Computed values

Within r2SCAN meta-GGA, Pt substituting for Fe (next to 1 Al and 13 Fe) in Fe8Al [I4/mmm] (1 in 24) is found to have a lattice constant a of 8.616 Å, a c of 2.923 Å, an average nearest-neighbor distance at the 14-coordinate dopant site of 2.695 Å and a change in average atomic volume of 1.487 %.

GaFeMn<sub>2</sub> [#225] was studied in DFT (PBEsol), where its lattice constant a equals 5.771 Å.

Ru substituting for Zn (site 3 of 5) in ZnS [Cm] (1 in 15) was studied in DFT (PBEsol), where its lattice constant a equals 6.518 Å, its unit-cell edge length b equals 3.782 Å, its c equals 15.70 Å, its average nearest-neighbor distance at the 4-coordinate dopant site equals 2.293 Å and its change in average atomic volume equals -0.128 %.

In substituting for Ge (5-fold site) in LaCoGe3 [I4mm] (1 in 15) was studied in r2SCAN meta-GGA, where its lattice constant a equals 4.369 Å, its c equals 9.898 Å, its mean separation between the doped site and its nearest neighbour (NN) equals 2.490 Å and its change in average atomic volume equals 1.730 %.

Lu substituting for Sc in Sc3O [R-3c] (1 in 24) was studied in r2SCAN meta-GGA, where its lattice constant a equals 5.650 Å, its c equals 15.52 Å, its average nearest-neighbor distance at the 2-coordinate dopant site equals 2.313 Å and its change in average atomic volume equals 0.673 %.

Zn<sub>2</sub>CdMgO<sub>4</sub> [#65] was studied in HSE06 hybrid DFT, where its lattice constant a equals 6.215 Å, its unit-cell edge length b equals 8.740 Å and its c equals 3.083 Å.

Zn<sub>4</sub>STe<sub>3</sub> [#8] was studied in DFT (PBEsol), where its lattice constant a equals 7.231 Å, its unit-cell edge length b equals 4.178 Å, its c equals 13.82 Å, its crystal density equals 5.462 g/cm3, its average nearest-neighbor distance ⟨d<sub>NN</sub>⟩ equals 2.509 Å and its average distance between Te and its 4 nearest neighbours equals 2.598 Å.

NiFe<sub>3</sub>Zr<sub>2</sub> [#166] was studied in DFT (PBEsol) (remark: not the ground state), where its lattice constant a equals 4.793 Å and its c equals 12.22 Å.

VAu [P4/nmm] was studied in r2SCAN meta-GGA, where its lattice constant a equals 3.170 Å and its c equals 6.125 Å.

AlMn<sub>2</sub>Cr [#123] was studied in DFT (PBEsol), where its lattice constant a equals 2.813 Å, its c equals 5.731 Å, its crystal density equals 6.916 g/cm3, its average nearest-neighbor distance ⟨d<sub>NN</sub>⟩ equals 2.422 Å and its minimum interatomic distance equals 2.391 Å.

Zn<sub>5</sub>Ba [#63] was studied in r2SCAN meta-GGA, where its lattice constant a equals 10.78 Å, its unit-cell edge length b equals 8.290 Å and its c equals 5.272 Å.

Within r2SCAN meta-GGA, Ga substituting for In (next to 4 N) in In3AlN3P [P3m1] (1 in 12) is found to have a lattice constant a of 3.534 Å, a c of 11.88 Å, an average nearest-neighbor distance at the 4-coordinate dopant site of 2.006 Å and a change in average atomic volume of -1.991 %.

Ga<sub>4</sub>La<sub>3</sub> [#71] was studied in r2SCAN meta-GGA, where its lattice constant a equals 4.256 Å, its unit-cell edge length b equals 4.538 Å, its c equals 19.10 Å, its crystal density equals 6.265 g/cm3, its average nearest-neighbor distance ⟨d<sub>NN</sub>⟩ equals 2.832 Å and its average distance between Ga and its 2 nearest neighbours equals 2.536 Å.

Within r2SCAN meta-GGA, a substitutional lithium impurity at the gallium site (site 2 of 2) in SnGa<sub>3</sub>Ag<sub>12</sub> [#123] (1 of 6 replaced) (remark: doubtful: the k-mesh, or the interpolation on it, may be too coarse) is found to have a lattice constant a of 4.125 Å and a c of 16.34 Å.

S substituting for O (5-fold site) in orthorhombic CaTiO3 [Pnma] (1 in 24) was studied in HSE06 hybrid DFT, where its lattice constant a equals 5.575 Å, its unit-cell edge length b equals 7.619 Å, its c equals 5.460 Å, its average nearest-neighbor distance at the 2-coordinate dopant site equals 2.285 Å and its change in average atomic volume equals 4.649 %.

MoAgLiO<sub>4</sub> [#82] was studied in HSE06 hybrid DFT, where its lattice constant a equals 5.166 Å, its c equals 8.492 Å, its crystal density equals 4.026 g/cm3, its average nearest-neighbor distance ⟨d<sub>NN</sub>⟩ equals 1.878 Å and its minimum interatomic distance equals 1.759 Å.

Within r2SCAN meta-GGA, a substitutional lead impurity at the gallium site in Ga<sub>4</sub>InSb<sub>5</sub> [#82] (1 of 12 replaced) is found to have a lattice constant a of 9.921 Å, a c of 6.279 Å, an average nearest-neighbor distance at the 4-coordinate dopant site of 2.940 Å and a change in average atomic volume of 3.008 %.

Within r2SCAN meta-GGA, F substituting for O in Zr3O [P6322] (1 in 6) is found to have a lattice constant a of 5.669 Å, a c of 5.205 Å, an average nearest-neighbor distance at the 6-coordinate dopant site of 2.356 Å and a change in average atomic volume of 0.805 %.

Within HSE06 hybrid DFT, a substitutional ruthenium impurity at the iron site in Al<sub>3</sub>Fe [#136] (1 of 8 replaced) is found to have a lattice constant a of 6.240 Å, a c of 6.302 Å, an average nearest-neighbor distance at the 9-coordinate dopant site of 2.495 Å and a change in average atomic volume of 1.751 %.

Within r2SCAN meta-GGA, a substitutional iron impurity at the tin site in SnS<sub>2</sub> [#227] (6.25% Fe-doped) is found to have a lattice constant a of 10.38 Å, an average nearest-neighbor distance at the 6-coordinate dopant site of 2.344 Å and a change in average atomic volume of -1.469 %.

Pb substituting for Ga (site 3 of 5) in Ga5AlP4As2 [Pm] (5% Pb) was studied in r2SCAN meta-GGA, where its lattice constant a equals 6.809 Å, its unit-cell edge length b equals 3.938 Å, its c equals 9.616 Å, its average nearest-neighbor distance at the 4-coordinate dopant site equals 2.682 Å and its change in average atomic volume equals 1.883 %.

Within r2SCAN meta-GGA, Y4AsTe3 [I4/mmm] is found to have a lattice constant a of 6.073 Å, a c of 12.27 Å, a crystal density of 5.972 g/cm3, an average nearest-neighbor distance ⟨d<sub>NN</sub>⟩ of 2.946 Å and a minimum interatomic distance of 2.788 Å.

Within DFT (PBEsol), a substitutional antimony impurity at the tin site in TlHSnF<sub>6</sub> [#1] (1 of 4 replaced) is found to have a lattice constant a of 4.959 Å, a unit-cell edge length b of 5.396 Å, a c of 5.875 Å, an average nearest-neighbor distance at the 6-coordinate dopant site of 2.082 Å and a change in average atomic volume of 0.719 %.

Within DFT (PBEsol), H<sub>8</sub>Mn<sub>4</sub>P<sub>4</sub>SO<sub>19</sub> [#1] (remark: not the ground state) is found to have a lattice constant a of 6.815 Å, a unit-cell edge length b of 7.712 Å and a c of 7.958 Å.

A substitutional cadmium impurity at the rhodium site in L10 RhV (1 of 16 replaced) was studied in r2SCAN meta-GGA, where its lattice constant a equals 2.720 Å, its c equals 3.668 Å, its average nearest-neighbor distance at the 12-coordinate dopant site equals 2.762 Å and its change in average atomic volume equals 1.262 %.

Within r2SCAN meta-GGA, InAg<sub>4</sub>Au [#65] is found to have a lattice constant a of 4.115 Å, a unit-cell edge length b of 12.68 Å, a c of 4.144 Å, a crystal density of 11.42 g/cm3, an average nearest-neighbor distance ⟨d<sub>NN</sub>⟩ of 2.905 Å and a minimum interatomic distance of 2.885 Å.

Within r2SCAN meta-GGA, ScIr2As2 [Fmmm] is found to have a lattice constant a of 5.678 Å, a unit-cell edge length b of 5.677 Å, a c of 10.65 Å, a crystal density of 11.20 g/cm3, an average nearest-neighbor distance ⟨d<sub>NN</sub>⟩ of 2.588 Å and an average distance between Ir and its 4 nearest neighbours of 2.461 Å.

Within r2SCAN meta-GGA, a substitutional antimony impurity at the phosphorus site in LaPS [#62] (1 of 8 replaced) is found to have a lattice constant a of 5.755 Å, a unit-cell edge length b of 5.674 Å, a c of 17.50 Å, an average nearest-neighbor distance at the 2-coordinate dopant site of 2.561 Å and a change in average atomic volume of 1.885 %.

SnZnAsSb [#24] was studied in r2SCAN meta-GGA, where its lattice constant a equals 6.077 Å, its unit-cell edge length b equals 6.091 Å and its c equals 12.27 Å.

Within r2SCAN meta-GGA, a substitutional indium impurity at the titanium site in L12 Ir<sub>3</sub>Ti (1 of 8 replaced) is found to have a lattice constant a of 3.864 Å, an average nearest-neighbor distance at the 12-coordinate dopant site of 2.781 Å and a change in average atomic volume of 1.002 %.

Sc<sub>5</sub>AsSe<sub>4</sub> [#71] was studied in r2SCAN meta-GGA, where its lattice constant a equals 3.869 Å, its unit-cell edge length b equals 5.453 Å and its c equals 19.35 Å.

Within r2SCAN meta-GGA, a substitutional iridium impurity at the cobalt site in CoSc [#221] (1 of 16 replaced) is found to have a lattice constant a of 3.142 Å, an average nearest-neighbor distance at the 8-coordinate dopant site of 2.748 Å and a change in average atomic volume of 0.957 %.